According to LDA+U, Ba2TiPbO6 (space group Amm2) ((001) in-plane biaxial strain of +3%) (remark: doubtful) has a mh* (harmonic average over directions) of 0.818 mₑ.